Computed values

At the PBE+D3(BJ) level, Al2NP (P-6m2) shows a formation energy of 0.18 eV/atom.
At the rSCAN level, Pd1 Pt1 Si1 (I-4m2) (remark: doubtful: it includes the strain energy of another functional's geometry) shows a formation energy of -0.69 eV/atom.
At the MACE-MPA-0 (machine-learned potential) level, Al2 Cu1 Pt1 Ru2 (P-4m2) shows a formation energy of 0.17 eV/atom.
At the DFT (PBEsol) level, As1 Ce1 Pd1 (P63/mmc) shows a formation energy of -1.09 eV/atom.
At the revPBE level, C2 Ge1 Lu6 Zn1 (P4/mmm) (remark: doubtful: it includes the strain energy of another functional's geometry) shows a formation energy of -0.47 eV/atom.
At the MACE-MPA-0 (machine-learned potential) level, Ag3 Cu3 Sn2 (P-6m2) shows a formation energy of 0.07 eV/atom.
At the PET-OMat-S+D3(BJ) (machine-learned potential) level, Ga1 In2 P3 (P3m1) shows a formation energy of -0.23 eV/atom.
At the SevenNet-l3i5 (machine-learned potential) level, C1 Cd1 Pr3 (Pm-3m) shows a formation energy of -0.20 eV/atom.
According to DFT (PBEsol), Al2 Nb1 O8 Ta1 (C2) has a formation energy of -2.94 eV/atom.
According to DFT (r2SCAN), Cu5 In3 O4 (Cm) (remark: doubtful: it includes the strain energy of another functional's geometry) has a formation energy of -0.53 eV/atom.
According to DFT (PBEsol), Ba3 O9 Ru2 Zr1 (P-3m1) (remark: doubtful: it includes the strain energy of another functional's geometry) has a formation energy of -2.39 eV/atom.
At the DFT-LDA level, Al3 Au1 Co1 (P3m1) shows a formation energy of -0.54 eV/atom.
At the DFT (PBEsol) level, Co3 Ir1 Si8 (Cmmm) shows a formation energy of -0.56 eV/atom.
At the DFT (PBE) level, chalcopyrite MgSiAs2 shows a formation energy of -0.31 eV/atom.
According to DFT (PBEsol), Al4 As1 P3 (Amm2) has a formation energy of -0.54 eV/atom.
According to DFT (PBE), Hf2SiC (P4/mmm) has a formation energy of -0.38 eV/atom.
At the PBE+D3(BJ) level, Ga4 S1 Se1 Te2 (P3m1) shows a formation energy of -0.44 eV/atom.
In the lab, CaAl2 (Fd-3m) shows a formation enthalpy of -100 kJ/mol. At the DFT (PBEsol) level, C15 CaAl2 (Fd-3m) (remark: doubtful) shows a formation energy of -0.34 eV/atom.
At the PET-OMat-S (machine-learned potential) level, Ge2 Sc2 Te5 (P-3m1) (remark: doubtful: it includes the strain energy of another functional's geometry) shows a formation energy of -0.66 eV/atom.
According to MACE-MPA-0 (machine-learned potential), CaZnTi2O6 (P4/mmm) has a formation energy of -2.63 eV/atom.
At the MACE-MPA-0+D3(BJ) (machine-learned potential) level, HfZr2O6 (I4/mmm) shows a formation energy of -3.60 eV/atom.
According to DFT (r2SCAN), NbSbO5 (Cc) (remark: doubtful: it includes the strain energy of another functional's geometry) has a formation energy of -2.23 eV/atom.
At the MACE-MPA-0 (machine-learned potential) level, C1 K6 Se1 (P-6m2) (remark: doubtful: it relaxed to a cell whose proportions differ from the given one's by over 8%) shows a formation energy of 0.21 eV/atom.
According to WC, Zr2MoNb2N5 (R3m) has a formation energy of -1.51 eV/atom.